HfSiO4 in P2 was studied in DFT (PBEsol), where its average electron effective mass equals 0.59 m₀.
ordered Ge0.5Si0.5O2 in F-43m was studied in DFT (PBEsol), where its average electron effective mass equals 0.48 m₀.
Within DFT (PBEsol), ordered CdS0.125Se0.875 in Pm is found to have a unit-cell parameter a of 6.993 Å, a b-axis length of 4.285 Å, a c-axis length of 14.84 Å, a ρ_calc of 5.542 g/cm3, a ⟨d_NN⟩ of 2.609 Å and a conventional unit cell angle β of 90.02 degrees.
Ga5 In1 S2 Se4 in Cm (+1.2% biaxial strain in the (100) plane) was studied in PBE+D3(BJ), where its hole effective mass m_h* harmonically averaged over directions equals 0.242 m₀, its strain energy E_s equals 1.068 meV/atom and its half-trace of the in-plane stress tensor (compression negative) equals 0.605 GPa.
Within DFT (PBEsol), LiMg6MnO8 in P4/mmm (-1% biaxial strain in the (100) plane) is found to have a density of states within about 0.4 eV of the Fermi energy of 0.046 states/eV per atom, a largest single-site spin moment (m_max) of 3.143 Bohr magnetons, a strain energy E_s of 1.858 meV/atom and a half-trace of the in-plane stress tensor (compression negative) of -3.237 GPa.
Within PET-MAD-S 1.6 (machine-learned potential), Hg4S3Te in I-42m (-1.2% biaxial strain in the (001) plane) is found to have a volume per atom of 28.1 A^3/atom.
Within GFN1-xTB (tight binding), ordered InP0.25As0.75 in Pmm2 (+1.2% biaxial strain in the (001) plane) is found to have a strain energy E_s of 1.178 meV/atom and a half-trace of the in-plane stress tensor (compression negative) of 0.588 GPa.
Hg1 Li2 Sn1 in F-43m was studied in DFT (PBEsol), where its lowest zone-center optical phonon frequency (negative if imaginary) equals 108.6 cm^-1.
Within DFT (PBE), Ge2Au2Te5 in P3m1 (P3m1 order with 14% unlike pairs) is found to have a calculated band gap of 0.00 eV.
C1 N2 Ti2 V1 in Imm2 was studied in DFT (PBEsol), where its ρ_calc equals 5.629 g/cm3, its ⟨d_NN⟩ equals 2.069 Å, its unit-cell parameter a equals 2.958 Å, its b-axis length equals 4.189 Å, its c-axis length equals 8.889 Å and its avg. NN distance at the V site (6 neighbors) equals 2.089 Å.
Ni2 Rh1 in P-3m1 was studied in PET-OMat-S (machine-learned potential), where its bulk modulus B equals 211 GPa.
Within MACE-MPA-0+D3(BJ) (machine-learned potential), Al2 Ba1 O6 Ti1 in R32 is found to have a volume per atom of 10.9 A^3/atom.